formula & symmetry & case & functional & remark & result \\
\hline
Pd₃PtNi₈ & No. 12 & - & MACE-MPA-0 (machine-learned potential) & - & E_form 0.02 eV atom⁻¹ \\
In₄N₃As & No. 25 & at 5 GPa & PBEsol & - & DOS near EF (about ±0.2 eV) 0.106 states/eV per atom \\
SnGe₃HfSiN₈ & No. 6 & +1.5% uniaxial strain along [100] & PBE & - & a-axis lattice constant 8.297 angstrom; unit-cell edge length b 3.190 angstrom; unit cell dimension c 8.376 angstrom; D_calc 5.621 g/cm^3; average nearest-neighbor distance 1.865 angstrom; min. Ge–1NN distance 1.853 angstrom \\
double perovskite Ba₂YTaO₆ & No. 225 & - & PBE & - & lowest optical phonon frequency at Γ (imaginary shown as negative) -86.21 cm-1; mean high-frequency relative permittivity 4.607; isotropically averaged refractive index n(λ → ∞) 2.146; birefringence Δn (ne − no) 0.000 \\
alpha-quartz-type FePO4 & P3121 & -0.5% biaxial strain in the (11-20) plane & PBEsol & not the ground state; doubtful: the result may have an error that comes from the set-up or the analysis & direction-averaged hole mass mh (harmonic mean) 4.024 m_0 \\
Au5CuSn6 & P-3m1 & -1.6% biaxial strain in the (0001) plane & r²SCAN & doubtful & elastic strain energy 6.089 meV atom⁻¹ \\
ordered Cd₀.₃₇₅Hg₀.₃₇₅Zn₀.₂₅Se & No. 35 & +2.4% biaxial strain in the (001) plane, other dimensions held & PET-OMat-S (machine-learned potential) & without LO-TO splitting & highest Γ-point phonon frequency 179 cm-1 \\
Pb2ZrTiO6 & Amm2 & - & PBEsol & - & a-axis lattice constant 4.015 angstrom; unit-cell edge length b 7.998 angstrom; unit cell dimension c 8.388 angstrom; D_calc 8.007 g/cm^3; average nearest-neighbor distance 2.034 angstrom \\